First-principles data

(100)-oriented BaCu₂GaS₄ surface (I-42m, no. 121), 12.7 Å thin film by r2SCAN meta-GGA => work function 5.26 eV
(110)-oriented BaCaInZn surface (F-43m, no. 216), 13.9 Å thin film by GGA-PBEsol => work function 2.93 eV
(11-20)-oriented CaPt₄Sn₂Y surface (P-6m2, no. 187), 6.8 Å thin film by HISS => work function 4.04 eV
(100)-oriented Ba₆InMg₂ surface (Fmmm, no. 69), 12.1 Å thin film by HSE06 hybrid DFT => work function 2.53 eV
(110)-oriented SnTa₈ surface (I4/mmm, no. 139), 20.8 Å thin film by HSE06 hybrid DFT => work function 5.06 eV
(100)-oriented Au₃CoNi₂Sn₆ surface (C2/m, no. 12), 19.0 Å thin film by HSE06 hybrid DFT => work function 4.60 eV
SrNi3Ge2 (P63/mmc), (10-10) surface, 3.5 Å film by GGA-PBEsol => work function 4.35 eV
(11-20)-oriented Ag₃Co₄Ir surface (P3m1, no. 156), 6.7 Å thin film by r2SCAN meta-GGA => work function 4.31 eV
(001)-oriented Ag₆MgPd₂ surface (C2/m, no. 12), 6.0 Å thin film by BLYP => work function 3.96 eV
(100)-oriented Hf₂MoSi₂Ta surface (Pmn2₁, no. 31), 5.3 Å thin film by GGA-PBEsol => work function 3.97 eV
Mg3Ga, (111) film, about 12 Å thick, with Sn for the outermost Ga by HSE06 hybrid DFT => work function 3.69 eV
CoPt2Ni2Si4, (11-20) film, about 8 Å thick, with Ir for the outermost Co by r2SCAN meta-GGA => work function 5.02 eV
(100)-oriented CoNiPdPt surface (I-4m2, no. 119), 3.8 Å thin film by BLYP => work function 4.79 eV
NbMoAl6 (C2/m), (010) surface, 9.7 Å film by GGA-PBEsol => work function 4.47 eV
(10-10)-oriented AuCoS₂ surface (R-3m, no. 166), 4.8 Å thin film by GGA-PBEsol (remark: doubtful) => work function 5.57 eV
(010)-oriented NiYZn₃ surface (P2₁/m, no. 11), 4.0 Å thin film by GGA-PBEsol => work function 3.55 eV
W3MoC4 (Imm2), (100) surface, 5.8 Å film by WC => work function 4.27 eV
(010)-oriented Al₂Ni₂Ru₃Ti₃ surface (Amm2, no. 38), 4.1 Å thin film by HSE06 hybrid DFT => work function 4.31 eV
(10-10)-oriented ruthenium monoboride surface (P6₃/mmc, no. 194), 12.3 Å thin film by GGA-PBEsol => work function 5.22 eV
Fe4ZnGa (C2/m), (100) surface, 10.5 Å film by HSE06 hybrid DFT => work function 3.68 eV
CrRaS₂, (001) thin film, ca. 9 Å thick, in the ordered crystal's own setting by r2SCAN meta-GGA => work function 2.86 eV
MgRuGa (Amm2), (100) surface, 14.7 Å film by HISS => work function 4.18 eV
(010)-oriented FeGeMn surface (Pmmn, no. 59), 3.8 Å thin film by HSE12s => work function 4.26 eV
(001)-oriented Cu₄P₂Y surface (P4₂/mnm, no. 136), 7.5 Å thin film by HISS => work function 3.60 eV